Formula  Symmetry  System  Functional  Remark  Result
monoclinic YSc₄Al₂N₇  Cm, #8  Vac_Sc⁰ center (site 4 of 4), 42-atom supercell, referenced to the pure elements  RPBE  doubtful: it includes the strain energy of another functional's geometry  formation energy 8.31 eV
monoclinic Mg₂CdZnO₄  Pm, #6  -  DFT (LDA)  -  mean electron effective mass 0.25 electron masses